First-principles data

| compound | symmetry | theory | average interlayer spacing [Å] |
|---|---|---|---|
| TaSnSSe3 | No. 6 | r2SCAN+D3(BJ) | 6.021 |
| LiCrBr4 | No. 10 | r2SCAN+rVV10 | 6.066 |
| TaSn2SSe5 | Cm | r2SCAN+D3(BJ) | 6.137 |
| ordered WSe0.5Te1.5 | No. 10 | r2SCAN+rVV10 | 7.015 |
| Hf2Ti2Se5Te3 | Pm | r2SCAN+D3(BJ) | 6.460 |
| NaH2I | No. 11 | HSE06+D3 | 9.492 |
| ZrReSe4 | No. 12 | r2SCAN+rVV10 | 6.413 |
| SnBiSbTe4 | No. 10 | r2SCAN+rVV10 | 14.08 |